Calculated properties

Crystal; Case; Method; Remark; Initial-state contribution to the O 1s binding energy shift from the average over O atoms in the defect-free film [eV]; O 1s binding energy shift in the initial-state approximation, relative to the same atom without the defect [eV]
amorphous InGaZnO_x (In/Ga/Zn molar ratio 2/3/1); "O atom (bonded to 1 In, 1 Ga and 2 Zn; 3.95 Å from the defect) at an O vacancy with one H 2.5 Å away (charge -1; as H on metal; the missing O was bonded to 2 Ga and 1 Zn; the metals nearest to the vacant site are Ga at 1.4 Å, Zn at 1.6 Å, Ga at 2.9 Å, Ga at 3.4 Å and Zn at 3.4 Å)"; r²SCAN; "not checked against measurements; a learned potential made the glass; metals trap two of the electrons, and in HSE06 such forms are almost never as stable as charge +1; without the cell's charged background, about 0.2 eV higher per unit of positive charge; with the core hole its sign may differ"; 0.58; -0.02
amorphous In-Ga-O with In:Ga = 2:1; "O atom (bonded to 4 In; 3.71 Å from the defect) at an O vacancy holding one H (charge +1; as H on metal; the missing O was bonded to 2 In and 1 Ga; nearest metals Ga at 1.9 Å, In at 2.1 Å, In at 2.2 Å, In at 3.4 Å and In at 3.6 Å)"; r²SCAN; "not checked against measurements; a learned potential made the glass; without the cell's charged background, about 0.2 eV higher per unit of positive charge; with the core hole its sign may differ"; 0.02; 0.00
amorphous In-Ga-Zn oxide (In:Ga:Zn = 10:1:1); "O atom (bonded to 1 In, 1 Ga and 1 Zn; 3.42 Å from the defect) at interstitial H (charge -1; as H on metal; nearest metals In at 1.8 Å, Zn at 2.2 Å, In at 2.8 Å, In at 3.2 Å and In at 3.2 Å)"; r²SCAN; "not checked against measurements; a learned potential made the glass; usually not the lowest form at this charge; includes a lasting rearrangement of the glass; without the cell's charged background, about 0.2 eV higher per unit of positive charge; with the core hole its sign may differ"; -0.60; 0.05
amorphous InGaZnO_x (In/Ga/Zn molar ratio 4/2/3); "O atom (bonded to 2 In and 2 Zn; 2.93 Å from the defect) at an O vacancy (charge 0; the missing O was bonded to 2 In and 1 Zn; nearest metals In at 1.8 Å, Zn at 2.0 Å, In at 2.1 Å, In at 3.5 Å and Ga at 3.5 Å)"; r²SCAN; "not checked against measurements; a learned potential made the glass; with the core hole its sign may differ"; -0.02; -0.17
amorphous In-Ga-O with In:Ga = 1:2; "O atom (neighbours Ga at 1.88 Å (which has 3 O), Ga at 1.88 Å (4 O), Ga at 1.92 Å (4 O); 2.52 Å from the defect) at an O vacancy holding one H (charge -1; as H on metal; the missing O was bonded to 3 Ga; nearest metals Ga at 1.6 Å, Ga at 2.1 Å, Ga at 2.9 Å, In at 3.1 Å and In at 3.4 Å)"; r²SCAN; "not checked against measurements; a learned potential made the glass; metals trap two of the electrons, and in HSE06 such forms are almost never as stable as charge +1; includes a lasting rearrangement of the glass; without the cell's charged background, about 0.2 eV higher per unit of positive charge; with the core hole its sign may differ"; 0.61; 0.84
amorphous Ga-Zn-O with Ga:Zn = 1:5; "O atom (bonded to 1 Ga and 2 Zn; 3.06 Å from the defect) at an O vacancy (charge 0; the missing O was bonded to 2 Ga and 1 Zn; nearest metals Ga at 1.3 Å, Ga at 1.5 Å, Zn at 2.6 Å, Zn at 3.1 Å and Zn at 3.1 Å)"; r²SCAN; "not checked against measurements; a learned potential made the glass; with the core hole its sign may differ"; -0.68; -0.15
amorphous In-Zn-O with In:Zn = 5:1; "O atom (bonded to 3 In and 1 Zn; 2.69 Å from the defect) at interstitial H (charge -1; as a hydroxyl; nearest metals In at 2.6 Å, In at 3.0 Å, In at 3.0 Å, In at 3.3 Å and In at 3.3 Å)"; r²SCAN; "not checked against measurements; a learned potential made the glass; the structure isn't a minimum in HSE06; it may ionize in a larger cell; metals trap two of the electrons, and in HSE06 such forms are almost never as stable as charge +1; includes a lasting rearrangement of the glass; without the cell's charged background, about 0.2 eV higher per unit of positive charge; with the core hole its sign may differ"; 0.08; 0.20
amorphous Ga-Zn-O with Ga:Zn = 2:1; "O atom (bonded to 2 Ga and 1 Zn; 3.19 Å from the defect) at interstitial H (charge -1; as H on metal; nearest metals Zn at 1.7 Å, Ga at 1.7 Å, Ga at 3.2 Å, Ga at 3.3 Å and Ga at 3.4 Å)"; r²SCAN; "not checked against measurements; a learned potential made the glass; usually not the lowest form at this charge; includes a lasting rearrangement of the glass; without the cell's charged background, about 0.2 eV higher per unit of positive charge; with the core hole its sign may differ"; 0.26; 0.14
amorphous InGaZnO_x (In/Ga/Zn molar ratio 4/1/1); "O atom (bonded to 2 In and 1 Ga; 2.75 Å from the defect) at an O vacancy holding one H (charge -1; as H on metal; the missing O was bonded to 4 In; nearest metals In at 1.6 Å, In at 2.0 Å, In at 2.3 Å, In at 2.7 Å and In at 3.8 Å)"; r²SCAN; "not checked against measurements; a learned potential made the glass; it may ionize in a larger cell; metals trap two of the electrons, and in HSE06 such forms are almost never as stable as charge +1; without the cell's charged background, about 0.2 eV higher per unit of positive charge; with the core hole its sign may differ"; -0.16; -0.22
amorphous In-Zn-O with In:Zn = 1:2; "O atom (bonded to 4 Zn; 2.83 Å from the defect) at an O vacancy holding two H (charge 0; as two H on metals; the missing O was bonded to 2 In and 2 Zn; nearest metals Zn at 1.9 Å, In at 2.4 Å, Zn at 2.6 Å, In at 2.8 Å and Zn at 3.0 Å)"; r²SCAN; "not checked against measurements; a learned potential made the glass; with the core hole its sign may differ"; 0.13; -0.13
amorphous InGaZnO_x (In/Ga/Zn molar ratio 3/1/1); "O atom (bonded to 2 In and 1 Zn; 3.32 Å from the defect) at an O vacancy with one H 2.2 Å away (charge -1; as H on metal; the missing O was bonded to 2 In and 1 Zn; the metals nearest to the vacant site are In at 1.6 Å, Zn at 1.7 Å, In at 2.4 Å, Ga at 3.3 Å and In at 3.5 Å)"; r²SCAN; "not checked against measurements; a learned potential made the glass; it may ionize in a larger cell; metals trap two of the electrons, and in HSE06 such forms are almost never as stable as charge +1; without the cell's charged background, about 0.2 eV higher per unit of positive charge; with the core hole its sign may differ"; -0.54; 0.00
low-density a-InGaZnO4 model with ρ = 5.53 g·cm⁻³; "O atom (bonded to 1 In, 1 Ga and 2 Zn; 3.93 Å from the defect) at interstitial H (charge +1; as a hydroxyl; nearest metals In at 2.5 Å, In at 2.6 Å, Ga at 2.9 Å, In at 3.2 Å and In at 3.5 Å)"; r²SCAN; "not checked against measurements; a learned potential made the glass; without the cell's charged background, about 0.2 eV higher per unit of positive charge; with the core hole its sign may differ"; -0.15; -0.07
amorphous InGaZnO_x (In/Ga/Zn molar ratio 1/3/6); "O atom (bonded to 1 Ga and 2 Zn; 2.96 Å from the defect) at interstitial H (charge -1; as a hydroxyl; nearest metals Zn at 2.6 Å, Zn at 2.6 Å, Zn at 2.6 Å, Ga at 2.6 Å and Zn at 2.8 Å)"; r²SCAN; "not checked against measurements; a learned potential made the glass; it may ionize in a larger cell; metals trap two of the electrons, and in HSE06 such forms are almost never as stable as charge +1; includes a lasting rearrangement of the glass; without the cell's charged background, about 0.2 eV higher per unit of positive charge; with the core hole its sign may differ"; -0.47; -0.15
amorphous In-Ga-O with In:Ga = 1:5; "O atom (bonded to 3 Ga; 2.72 Å from the defect) at an O vacancy holding one H (charge +1; as H on metal; the missing O was bonded to 3 Ga; nearest metals Ga at 1.8 Å, Ga at 1.9 Å, Ga at 2.2 Å, Ga at 3.6 Å and Ga at 3.8 Å)"; r²SCAN; "not checked against measurements; a learned potential made the glass; without the cell's charged background, about 0.2 eV higher per unit of positive charge; with the core hole its sign may differ"; -0.36; -0.10
amorphous Ga-Zn-O with Ga:Zn = 1:1; "O atom (bonded to 2 Ga and 1 Zn; 3.23 Å from the defect) at an O vacancy (charge +2; the missing O was bonded to 2 Ga and 1 Zn; nearest metals Ga at 3.0 Å, Zn at 3.0 Å, Ga at 3.0 Å, Ga at 3.0 Å and Ga at 3.7 Å)"; r²SCAN; "not checked against measurements; a learned potential made the glass; includes a lasting rearrangement of the glass; without the cell's charged background, about 0.2 eV higher per unit of positive charge; with the core hole its sign may differ"; 0.17; 0.31
amorphous InGaZnO_x (In/Ga/Zn molar ratio 1/3/2); "O atom (bonded to 2 Ga and 1 Zn; 2.83 Å from the defect) at an O vacancy holding two H (charge +2; as one H on metal and a hydroxyl; the missing O was bonded to 1 Ga and 3 Zn; nearest metals Zn at 1.8 Å, Zn at 1.9 Å, Ga at 2.2 Å, Zn at 2.9 Å and Ga at 3.3 Å)"; r²SCAN; "not checked against measurements; a learned potential made the glass; without the cell's charged background, about 0.2 eV higher per unit of positive charge; with the core hole its sign may differ"; -0.02; 0.08
amorphous In-Zn-O with In:Zn = 1:3; "O atom (bonded to 1 In and 3 Zn; 2.81 Å from the defect) at an O vacancy holding one H (charge -1; as H on metal; the missing O was bonded to 2 In and 2 Zn; nearest metals Zn at 1.9 Å, In at 1.9 Å, Zn at 2.1 Å, In at 2.4 Å and Zn at 2.7 Å)"; r²SCAN; "not checked against measurements; a learned potential made the glass; it may ionize in a larger cell; metals trap two of the electrons, and in HSE06 such forms are almost never as stable as charge +1; without the cell's charged background, about 0.2 eV higher per unit of positive charge; with the core hole its sign may differ"; 0.17; -0.01
amorphous In-Ga-Zn oxide (In:Ga:Zn = 1:4:1); "O atom (bonded to 1 In and 2 Ga; 3.06 Å from the defect) at an O vacancy holding two H (charge 0; as two H on metals; the missing O was bonded to 2 Ga and 1 Zn; nearest metals Ga at 1.8 Å, Ga at 2.4 Å, Zn at 2.6 Å, Ga at 3.0 Å and Ga at 3.6 Å)"; r²SCAN; "not checked against measurements; a learned potential made the glass; includes a lasting rearrangement of the glass; with the core hole its sign may differ"; 0.23; -0.02
amorphous Ga2O3; "O atom (bonded to 3 Ga; 3.43 Å from the defect) at an O vacancy (charge 0; the missing O was bonded to 3 Ga; nearest metals Ga at 2.1 Å, Ga at 2.1 Å, Ga at 2.3 Å, Ga at 3.0 Å and Ga at 3.2 Å)"; r²SCAN; "not checked against measurements; a learned potential made the glass; with the core hole its sign may differ"; -0.16; -0.26
amorphous In-Ga-Zn oxide (In:Ga:Zn = 5:1:6); "O atom (of a hydroxyl; neighbours Zn at 2.04 Å (which has 4 O), Zn at 2.22 Å (5 O), In at 2.52 Å (6 O); H at 0.970 Å; 0.97 Å from the defect) at interstitial H (charge +1; as a hydroxyl; nearest metals Zn at 2.4 Å, Ga at 2.6 Å, Zn at 2.6 Å, Zn at 2.7 Å and In at 2.8 Å)"; r²SCAN; "not checked against measurements; a learned potential made the glass; without the cell's charged background, about 0.2 eV higher per unit of positive charge; with the core hole its sign may differ"; 0.79; 1.41
amorphous In-Zn-O with In:Zn = 1:5; "O atom (bonded to 1 In and 3 Zn; 3.76 Å from the defect) at interstitial H (charge -1; as a hydroxyl; nearest metals Zn at 2.3 Å, Zn at 2.3 Å, Zn at 2.5 Å, Zn at 2.5 Å and In at 2.6 Å)"; r²SCAN; "not checked against measurements; a learned potential made the glass; it may ionize in a larger cell; metals trap two of the electrons, and in HSE06 such forms are almost never as stable as charge +1; without the cell's charged background, about 0.2 eV higher per unit of positive charge; with the core hole its sign may differ"; -0.18; -0.06
amorphous-phase In2O3; "O atom (bonded to 4 In; 3.77 Å from the defect) at an O vacancy holding two H (charge +2; as one H on metal and a hydroxyl; the missing O was bonded to 4 In; nearest metals In at 2.1 Å, In at 2.1 Å, In at 2.4 Å, In at 2.6 Å and In at 3.5 Å)"; r²SCAN; "not checked against measurements; a learned potential made the glass; without the cell's charged background, about 0.2 eV higher per unit of positive charge; with the core hole its sign may differ"; -0.07; 0.07
amorphous InGaZnO_x (In/Ga/Zn molar ratio 2/1/2); "O atom (bonded to 1 In, 1 Ga and 2 Zn; 2.52 Å from the defect) at interstitial H (charge -1; as H on metal; nearest metals Ga at 1.6 Å, Ga at 1.9 Å, Zn at 3.1 Å, In at 3.1 Å and Ga at 3.4 Å)"; r²SCAN; "not checked against measurements; a learned potential made the glass; usually not the lowest form at this charge; includes a lasting rearrangement of the glass; without the cell's charged background, about 0.2 eV higher per unit of positive charge; with the core hole its sign may differ"; 0.30; 0.09
amorphous In-Zn-O with In:Zn = 2:1; "O atom (bonded to 3 In and 1 Zn; 3.35 Å from the defect) at an O vacancy (charge +2; the missing O was bonded to 2 In and 1 Zn; nearest metals In at 2.4 Å, Zn at 2.6 Å, In at 2.8 Å, In at 3.0 Å and In at 3.1 Å)"; r²SCAN; "not checked against measurements; a learned potential made the glass; without the cell's charged background, about 0.2 eV higher per unit of positive charge; with the core hole its sign may differ"; 0.21; 0.02